RhAl [Pm-3m], dissolved In, rich limits set by the pure elements or spontaneous vacancies, ignoring other compounds / optB86b-vdW on r²SCAN geometries (remark: the same calculation in r2SCAN missed its lab check; may not be converged with the cell's size; this route is in doubt) / activation energy for Rh-vacancy-mediated diffusion at equilibrium under Rh-rich conditions, referenced to the most stable site: 9.04 eV / equilibrium activation energy for diffusion by the Rh vacancy mechanism, relative to its most stable site (Al-rich limit): 3.84 eV